Computed values

With r2SCAN, we obtain for orthorhombic Li<sub>2</sub>SrNb<sub>2</sub>O<sub>7</sub> in Cmcm a 44 component of the elastic stiffness tensor in Voigt notation of 123 GPa, a 55 component of the elastic stiffness tensor in Voigt notation of 65.4 GPa and a 66 component of the elastic stiffness tensor in Voigt notation of 70.4 GPa.

Calculations on orthorhombic IrAu<sub>2</sub>Zn<sub>8</sub> in Immm with r2SCAN yield a 11 component of the elastic stiffness tensor in Voigt notation of 163 GPa, a 12 component of the elastic stiffness tensor in Voigt notation of 131 GPa, a 13 component of the elastic stiffness tensor in Voigt notation of 107 GPa, a 22 component of the elastic stiffness tensor in Voigt notation of 128 GPa, a 23 component of the elastic stiffness tensor in Voigt notation of 109 GPa and a 33 component of the elastic stiffness tensor in Voigt notation of 142 GPa.

Calculations on cubic ordered GaSb<sub>0.25</sub>As<sub>0.75</sub> in P-43m with r2SCAN+rVV10 yield a 11 component of the elastic stiffness tensor in Voigt notation of 109 GPa, a 12 component of the elastic stiffness tensor in Voigt notation of 48.4 GPa and a 44 component of the elastic stiffness tensor in Voigt notation of 55.1 GPa.

With r2SCAN, we obtain for CsN3S2O4 in P21/c a 44 component of the elastic stiffness tensor in Voigt notation of 7.7 GPa, a 55 component of the elastic stiffness tensor in Voigt notation of 6.0 GPa, a 66 component of the elastic stiffness tensor in Voigt notation of 7.3 GPa, a 15 component of the elastic stiffness tensor in Voigt notation of 0.8 GPa, a 25 component of the elastic stiffness tensor in Voigt notation of -0.8 GPa and a 35 component of the elastic stiffness tensor in Voigt notation of 0.6 GPa.